Calculated properties

LC-ωPBE-D3(BJ)/SMD//B3LYP-D4 gives aqueous-phase hydrolysis of the Si–O linkage in Si(OSiH$_{3}$)$_{2}$(CH$_{3}$)-OSiH$_{3}$, a cluster mimicking a low-dielectric-constant organosilicate, with the assistance of H$_{2}$SO$_{4}$ (3 further explicit waters, etchant at 1 mol/L, its parts already together, an alternative to the lowest path found, associative path) (remark: this method missed its lab check) a largest free energy barrier at 25 °C measured from the reactants or any preceding minimum of 93.7 kJ mol⁻¹.

ωB97M-V/SMD//B3LYP-D4 predicts that the aqueous cleavage of the Si-Si bond of SiH(OSiH3)(SiH3)-SiH3 (a cluster model of silicon's native oxide) by water (3 further explicit waters, in pure water, associative path) (remark: this method missed its lab check) has a largest free energy barrier at 25 °C measured from the reactants or any preceding minimum of 106.2 kJ mol⁻¹ and a log10 of the Eyring rate constant per bond (s⁻¹) in pure water at 25 °C of -5.8.

ωB97M-V/SMD//B3LYP-D4 gives the aqueous cleavage of the Si-N bond of Si(NH2)2F-NHSiH3 (a cluster model of silicon nitride) by H2SO4 (3 further explicit waters, etchant at 1 mol/L, its parts already together, an alternative to the lowest path found, associative path) (remark: this method missed its lab check; ωB97M-V's Si-N barriers are far below those from measured etch rates) a largest free energy barrier at 25 °C measured from the reactants or any preceding minimum of 38.3 kJ mol⁻¹.

r2SCAN-D4/SMD//B3LYP-D4 predicts that Si-O cleavage by aqueous HF/HCl in a Si(OSiH$_{3}$)(OH)$_{2}$-OSiH$_{3}$ cluster representing SiO$_{2}$ (3 further explicit waters, etchant at 1 mol/L, its parts already together, an alternative to the lowest path found, associative path) (remark: this method missed its lab check) has a largest free energy barrier at 25 °C measured from the reactants or any preceding minimum of 59.4 kJ mol⁻¹.

PBE0-D3(BJ)/SMD//B3LYP-D4 predicts that aqueous Ga-Sb scission with H$_{3}$PO$_{4}$ as the etching species (GaCl$_{2}$(H$_{2}$O)-SbH$_{2}$ cluster for GaSb) (3 further explicit waters, etchant at 1 mol/L, direct path with no adduct) (remark: this method missed its lab check; a lower path may exist; the metal has fewer neighbors than in many solids, so may react far more easily than its film; the metal may hold too few waters; ωB97M-V's barriers on metals are below measured ones) has an overall free-energy barrier ΔG‡ (25 °C, largest climb from the reactants or any earlier minimum, even an off-pathway one) of 124.6 kJ mol⁻¹ and a log10 of the pseudo-first-order Eyring rate constant per bond in s⁻¹ at 25 °C and 1 mol/L etchant of -9.0.

LC-ωPBE-D3(BJ)/SMD//B3LYP-D4 gives Si–O bond cleavage in Si(OSiH$_{3}$)$_{2}$(OH)-OSiH$_{3}$ (a cluster model of SiO$_{2}$) by H$_{3}$PO$_{4}$ together with H$_{3}$O⁺ in aqueous solution (3 further explicit waters, etchant at 1 mol/L, its parts already together, an alternative to the lowest path found, associative path) (remark: this method missed its lab check) a largest free energy barrier at 25 °C measured from the reactants or any preceding minimum of 64.0 kJ mol⁻¹.

ωB97M-V/SMD//B3LYP-D4 predicts that the acid-hydrolytic rupture of the Si–N linkage of Si(NH$_{2}$)$_{3}$-NHSi(NH$_{2}$)$_{3}$ (a molecular model of silicon nitride) by H$_{3}$O⁺ in aqueous media (3 further explicit waters, etchant at 1 mol/L, a second alternative to the lowest path found, associative path) (remark: this method missed its lab check; ωB97M-V's Si-N barriers are far below those from measured etch rates) has a largest free energy barrier at 25 °C measured from the reactants or any preceding minimum of 71.7 kJ mol⁻¹.

r2SCAN-D4/SMD//B3LYP-D4 predicts that the aqueous cleavage of the Si-O bond of Si(CH3)3-OSi(OH)3 (a cluster model of a silylated oxide or low-k film) by water (helped by HF) (3 further explicit waters, etchant at 1 mol/L, direct path with no adduct) (remark: this method missed its lab check) has a largest free energy barrier at 25 °C measured from the reactants or any preceding minimum of 103.3 kJ mol⁻¹ and a log10 of the pseudo-first-order Eyring rate constant per bond in s⁻¹ at 25 °C and 1 mol/L etchant of -5.3.

ωB97M-V/SMD//B3LYP-D4 predicts that the aqueous cleavage of the Si-C bond of Si(OH)3-CH=CH2 (a cluster model of a low-k film, as made or after a plasma) by HF (3 further explicit waters, etchant at 1 mol/L, an alternative to the lowest path found, direct path with no adduct) (remark: this method missed its lab check) has a largest free energy barrier at 25 °C measured from the reactants or any preceding minimum of 150.8 kJ mol⁻¹.

PBE0-D3(BJ)/SMD//B3LYP-D4 gives Ge-H bond cleavage in Ge(GeH$_{3}$)$_{2}$(SiH$_{3}$)-H (SiGe cluster model) by aqueous OH⁻ (3 further explicit waters, etchant at 1 mol/L, direct path with no adduct) (remark: this method missed its lab check; ωB97M-V's barriers for Ge and SiGe are far above those from measured etch rates) a largest free energy barrier at 25 °C measured from the reactants or any preceding minimum of 126.5 kJ mol⁻¹ and a log10 of the pseudo-first-order Eyring rate constant per bond in s⁻¹ at 25 °C and 1 mol/L etchant of -9.4.

ωB97M-V/SMD//B3LYP-D4 gives the reaction of the SiO$_{2}$ model cluster Si(OSiH$_{3}$)F$_{2}$-OSiH$_{3}$ with two molecules of HF in water that breaks the Si–O bond (3 further explicit waters, etchant at 1 mol/L, its parts already together, associative path) (remark: this method missed its lab check) a largest free energy barrier at 25 °C measured from the reactants or any preceding minimum of 47.7 kJ mol⁻¹ and a log10 of the Eyring rate constant per bond (s⁻¹) at 25 °C and 1 M preassociated etchant of 4.4.

ωB97M-V/C-PCM//B3LYP-D4 gives the aqueous-phase hydrolysis of the Si-C linkage by H$_{3}$O⁺ in the Si(OSiH$_{3}$)(OH)$_{2}$-CH$_{3}$ cluster representing a low-κ organosilicate dielectric (3 further explicit waters, etchant at 1 mol/L, an alternative to the lowest path found, direct path with no adduct) (remark: this method missed its lab check; probably too high, as the hydronium must stay beside the bond) a largest free energy barrier at 25 °C measured from the reactants or any preceding minimum of 189.7 kJ mol⁻¹.